Calculated properties

Compound; Space group; System; Method; Remark; Result
CoPd7Pt; Imm2; -; EAM (force field); -; Debye temperature from elastic constants 300.7 K
Sc5Pt4Sn; P4/mmm; (1 0 1)-oriented surface, slab thickness = 12.8 Å; r²SCAN+rVV10+SOC; -; electron work function 4.02 eV
CuHg2GaTe3S; Cm; -; SevenNet-0 (machine-learned potential); -; E_f -0.25 eV per atom
PtZnIn; F-43m; (110) surface, 8.7 Å film; r2SCAN; -; "average nearest-neighbor distance 2.604 Å; height difference between the highest and lowest nuclei in the film 6.878 Å; min. internuclear distance 2.564 Å"
BaLa3; P4/mmm; (1 1 0)-oriented surface, slab thickness = 5.2 Å; PBEsol; -; DOS within ~0.2 eV of EF 1.800 states/eV per atom
Mg3AuN; Pm-3m; chlorine substitutional on nitrogen (Cl_N), 1 in every 8 substituted; r2SCAN; doubtful; ΔE_sub 2.02 eV
Yb5Si3; P63/mcm; -; PBEsol; -; incompressibility 52 GPa
CoTeBr; C2/m; -; HISS; -; calculated band-gap energy 1.41 eV